First-principles data

MgGeN2 (space group No. 166), +1% axial strain along [11-20] at fixed cross-section | GGA-PBEsol | mean nearest-neighbour (NN) spacing 2.077 Å | shortest Ge nearest-neighbour distance 2.036 Å | first-shell Ge bond distance (max.) 2.052 Å
InGaAl3P5 (space group No. 44) | GGA-PBEsol | computed min. direct gap 1.439 eV